* LiFe3NiP12 in R-3: DFT-r2SCAN density 4.33 g/cm³, energy above competing phases 16 meV/atom, cohesive energy 3.99 eV/atom, states at Fermi level 0.33 per eV per atom
* ordered In2Te0.5Se2.5 in No. 6: r²SCAN+rVV10 density 5.71 g/cm³, energy above competing phases 6 meV/atom, cohesive energy 3.28 eV/atom
* V2IrBe3 in No. 166: DFT-r2SCAN density 8.11 g/cm³, energy above competing phases 121 meV/atom, cohesive energy 5.03 eV/atom, states at Fermi level 0.62 per eV per atom
* Rb2TlSbO3 in No. 198: DFT-r2SCAN density 5.44 g/cm³, energy above competing phases -25 meV/atom, cohesive energy 3.56 eV/atom
* LaIn3O6 in No. 148: DFT-r2SCAN density 6.20 g/cm³, energy above competing phases 80 meV/atom, cohesive energy 5.06 eV/atom
* RbCrSe2 in No. 166: r²SCAN+rVV10 density 5.03 g/cm³, energy above competing phases -38 meV/atom, cohesive energy 3.60 eV/atom
* HgCl2 in No. 62: r²SCAN+rVV10 density 5.70 g/cm³, energy above competing phases -100 meV/atom, cohesive energy 1.97 eV/atom; vs measured: density = 5.6 g/cm³ (orthorhombic, 298 K), cohesive energy = 125.8 kcal/mol (298 K)
* HoCu3Cl6 in No. 31, spin-unpolarized: DFT-r2SCAN density 4.06 g/cm³